Simulation summary

With PET-MAD-S 1.6 (machine-learned potential), we obtain for Ca2BiSb2 in Immm (+1.2% biaxial strain parallel to (100)) (remark: without LO-TO splitting) a top zone-centre optical mode of 171 1/cm.
With HSE03, we obtain for Na2ZrF6 in P-62m a calculated VBM–CBM gap of 8.71 eV.
With HSE06, we obtain for AlB2P2As in Imm2 (at 5 GPa) an atomic volume of 14.3 Å³ per atom.
Calculations on YNi2Al3 in P6/mmm with RPA@r²SCAN yield an E_f of -0.64 eV atom⁻¹.
With r2SCAN, we obtain for BaCaAg2P2 in P-3m1 (remark: doubtful: the gap is so narrow that the bands may be inverted) a harmonic mean of the directional hole effective masses of 0.121 m_0.
With rVV10, we obtain for 1T-VS2 (+2.25% shear deformation between [11-20] and [0001]) a frequency of the lowest Γ-point optical mode (negative values denote imaginary frequencies) of 173.4 1/cm.
With PBEsol, we obtain for Pt6Ge2S in P-62m a frequency of the lowest Γ-point optical mode (negative values denote imaginary frequencies) of -110.3 1/cm.
With r²SCAN+D3(BJ)+SOC, we obtain for Rh3PtAl4 in Pmmm (at 3 GPa) an atomic volume of 13.1 Å³ per atom.
Calculations on Zn4S3Se in Amm2 with PET-OMAD-S+D3(BJ) (machine-learned potential) yield a lattice thermal conductivity at 300 K, averaged over x, y and z of 18.98 W/m·K and a Tr(κ_L)/3 at 300 K with zero isotopic mass variance of 20.12 W/m·K.
Calculations on Sr2TeBr2 in R-3m (uniaxially strained by +2.25% along [0001]) with rVV10 yield a frequency of the lowest Γ-point optical mode (negative values denote imaginary frequencies) of 52.92 1/cm.
Calculations on L11 PdPt with EAM (force field) yield an atomic volume of 14.7 Å³ per atom.
With r2SCAN, we obtain for Zn6TiO8 in Fm-3m (uniaxially strained by -1.5% along [111]) a strain-induced change in total energy of 1.466 meV/atom and a uniaxial stress (+ tensile, − compressive) of -3.021 GPa.
Calculations on Ti2NiAg in Fm-3m (same cell size and shape as Sc2NiAg) with OFR2 yield a magnetic moment of 0.63 Bohr magnetons per atom.
With HSE06, we obtain for InGa2AsSb2 in P3m1 (-3% biaxial strain parallel to (10-10)) (remark: without LO-TO splitting) a top zone-centre optical mode of 236 1/cm.
With HSE06, we obtain for ScPdZnSn in F-43m an E_f of -0.65 eV atom⁻¹.
With r²SCAN+rVV10, we obtain for RhCu8 in I4/mmm an E_f of 0.01 eV atom⁻¹.
With PBEsol, we obtain for MgVN2 in R-3m a bulk elastic modulus of 235 GPa.
Calculations on WMoN in P4/nmm with HSE06 (remark: without LO-TO splitting) yield a top zone-centre optical mode of 622 1/cm.
With PBEsol, we obtain for YRhInGa4 in P4/mmm an electronic DOS in a window of about ±0.2 eV centered on the Fermi energy of 0.275 states/eV per atom, a VRH shear modulus G of 48.05 GPa, an E_Hill of 123.4 GPa, an elastic stiffness c11 of 168.5 GPa, an elastic stiffness c12 of 49.54 GPa and an elastic stiffness c13 of 62.93 GPa.
Calculations on In4GaAl3As8 in I-4m2 with r²SCAN+D4 (remark: doubtful: it includes the strain energy of another functional's geometry) yield an E_f of -0.46 eV atom⁻¹.
Calculations on Cs2CaCl2I2 in I4/mmm (uniaxially strained by -1.5% along [100]) with r2SCAN yield an atomic volume of 40.8 Å³ per atom.
Calculations on Hg3ZnSTe3 in R3m with r2SCAN yield an E_f of -0.29 eV atom⁻¹.
Calculations on SrCuSn in P6_3/mmc with optB88-vdW yield an E_f of -0.40 eV atom⁻¹.
With r2SCAN, we obtain for L12 NbRu3 (-0.8% biaxial strain parallel to (111)) a frequency of the lowest Γ-point optical mode (negative values denote imaginary frequencies) of 137.2 1/cm.